- orthorhombic MnCoSi in Pnma, Co migration by the interstitial mechanism, path: the easiest: r²SCAN on a learned potential's paths migration energy barrier 0.96 eV
- ZnSe, interstitial Si diffusion, q = +2: r2SCAN 3D migration barrier 0.63 eV
- HfO2 in Pca21, Mn migration by the interstitial mechanism, polar orthorhombic, charge 0, unpaired electrons: 1: r2SCAN (remark: If the spin changes on the way, to 3 unpaired electrons, the barrier in r2SCAN could be as low as 1.61 eV; If the spin changes on the way, to 3 unpaired electrons, the barrier in HSE06 could be as low as 1.47 eV) migration barrier height along [0 0 1] 2.19 eV, upper bound on the migration barrier in the (0 1 0) plane 2.46 eV
- zinc-blende BAs, interstitial Fe diffusion, q = 0, unpaired electrons: 2: HSE06 (remark: this method missed its lab check) 3D migration barrier 2.06 eV